Computed values

| Compound | Case | Method | Remark | Energy relative to the bulk β (C2/m) phase and free H2O at 0 K [meV per cation] | Energy of the crystal that it was cut from relative to the bulk β (C2/m) phase [meV per cation] |
|---|---|---|---|---|---|
| free-standing α-Ga2O3(01-12) slab (corundum, R-3c) with 8 cation layers | planes indexed using lattice constants 5.0, 5.0, 13.4 Å, after adsorption of 1 H2O on each face of the 27 Å² cell | r2SCAN on r2SCAN+rVV10 geometries | not checked against measurements | 167.5 | 28.6 |